{"formula": "IrRh2Co", "sg": "I-4m2, tetragonal", "xc": "DFT (LDA)", "remark": "doubtful: it includes the strain energy of another functional's geometry", "formation energy [eV/atom]": 0.06}
{"formula": "Au2CaBa", "sg": "P4/mmm, tetragonal", "xc": "DFT-r2SCAN", "formation energy [eV/atom]": -0.77}
{"formula": "GaInSe3", "sg": "Cmc21, orthorhombic", "xc": "r²SCAN+rVV10", "remark": "doubtful: it includes the strain energy of another functional's geometry", "formation energy [eV/atom]": -0.68}
{"formula": "InCa3O", "sg": "Pm-3m, cubic", "xc": "MACE-MPA-0 (machine-learned potential)", "formation energy [eV/atom]": -1.48}